Computed values

1. TaWO4 [Cmmm], bromine at the oxygen position (next to 2 Ta and 1 W), doped with 12.5% bromine: DFT-r2SCAN lattice parameter a 7.583 angstrom, b 6.823 angstrom, unit-cell parameter c 2.978 angstrom, average distance from the dopant site to its 3 nearest neighbors 2.509 angstrom, change in average atomic volume 12.16 %
2. Ta6SnPb [Pm-3], neutral tantalum antisite on the tin site, 32-atom supercell: PW91 (remark: doubtful: the average over energy may be far from the value at the Fermi level itself, and can even change the other way) density of states within about 0.4 eV of the Fermi energy 0.877 states/eV per atom
3. Pd3P [Pnma], S substituting for P, 1 in 8: PET-OMAD-S (machine-learned potential) energy of substitution 1.2 eV
4. (11-20)-oriented ordered In0.2Ga0.4Al0.4Sb surface [R3m], d_slab = 8.8 Å: PBE+D3(BJ) ionisation energy 4.7 eV
5. CdZn2S3 [I-4m2], (100) surface, 3.9 Å film: DFT-PBE electron affinity 3.6 eV
6. (001)-oriented rocksalt rubidium fluoride surface, d_slab = 8.6 Å: DFT-PBEsol electron affinity 0.8 eV
7. IrCoNiSi6 [Imm2], neutral Co interstitial, 36-atom cell: DFT-PBEsol maximum change in position of a host atom 0.123 angstrom
8. Ge3Si [R-3m], neutral Ge vacancy (site 3 of 3), 32-atom cell: DFT-PBE average outward movement of the atoms coordinating the defect site -0.195 angstrom, maximum change in position of a host atom 0.388 angstrom
9. TiMo3N4 [P-6m2]: HSEsol computed bandgap 0.0 eV
10. Ga2AlN3 [P6_3mc], neutral missing nitrogen atom (next to 4 Ga), 48-atom supercell: DFT-PBEsol average outward movement of the atoms coordinating the defect site -0.074 angstrom, maximum change in position of a host atom 0.084 angstrom
11. (110)-oriented CrZrN2 surface [P4/mmm], d_slab = 8.8 Å: PW91 density of states within about 0.2 eV of the Fermi energy 0.329 states/eV per atom, spin polarization ratio near the Fermi energy 31.12 %, largest on-site spin moment 2.634 μ_B
12. molybdic anhydride-II [P2_1/m], nanosheet, 2-layer: GLLB-SC hole effective mass m_h* harmonically averaged over directions 1.355 m₀